Calculated properties

r2SCAN+rVV10 run on Ge(110):H (1 ML H on the top Ge atoms) after adsorption of 4.4 O per nm², cell area 1.36 nm² (remark: from a provisional projection) finished: mean Ge–O ICOHP for added O bonded to 1 Ge and 1 H = -6.93 eV, mean O–Ge ICOBI bond order of added O atoms bonded to 1 Ge and 1 H = 0.80, mean ICOHP of the O–H bonds of added O with 1 Ge and 1 H neighbors = -9.16 eV, mean ICOBI bond order per O–H bond for added O bonded to 1 Ge and 1 H = 0.72
HSE06//r2SCAN+rVV10 run on H-covered rutile SnO2(110) at 3.1 H/nm², starting from the bare surface, reaction H(g) → H(surface), cell area 1.29 nm² (remark: not checked against measurements; a rebuilt layer, which a real surface needn't reach; electrons probably enter the slab's conduction band, so it's sensitive to the cell and method; sensitive to the slab's thickness) finished: ΔE_r averaged over coverage from 0 to this value = -3.21 eV
HSE06 ΔSCF on r2SCAN+rVV10 geometries run on amorphous Ta2O5 with a surface OH density of 4.7 nm⁻², surface Ta atom (bonded to 6 O; 3.8 Å below the adsorbate-free surface's top heavy atom) beside intact adsorbed MoO2Cl2, areal coverage of 0.79 per square nanometer (remark: its lab check passed, but had no case like this; one small patch, and a learned potential made the glass; the surface is metastable, as it has a lower form; its calibration, in a metal, may not carry over; less sure for a transition metal in a compound) finished: E_B(Ta 4f7/2) (adsorbate-free surface E_vac = 0, calibrated to one experimental line) = 31.06 eV
r2SCAN run on amorphous Si2N2O with one added Ni atom, total charge -1, E_F halfway between the band edges, sample mean over cells with the metal at each cell's lowest-energy site (remark: not checked against measurements; a learned potential made the glass; the guest binds to a flaw of the glass in some cells) finished: solution energy with bulk nickel as the reference state = 2.08 eV, solution energy relative to a free Ni atom = -2.51 eV